{"formula": "cubic ordered Ga0.75Al0.25P", "sg": "P-43m", "case": "Mn atom occupying a Ga lattice site, alloy with ordered site occupancies", "xc": "HSE", "distance from the Mn atom to its nearest neighbour, P (charge +1) [Å]": 2.37, "displacement of the Mn atom from the lattice site (charge +1) [Å]": 0.05, "distance from the Mn atom to its nearest neighbour, P (charge 0) [Å]": 2.40, "displacement of the Mn atom from the lattice site (charge 0) [Å]": 0.00, "distance from the Mn atom to its nearest neighbour, P (charge -1) [Å]": 2.43, "displacement of the Mn atom from the lattice site (charge -1) [Å]": 0.00}
{"formula": "In4AsP3", "sg": "P-43m", "case": "interstitial Mn, an ordered alloy", "xc": "HSE", "remark": "this charge state isn't settled", "distance from the Mn atom to its nearest neighbour, P (charge +2) [Å]": 2.51}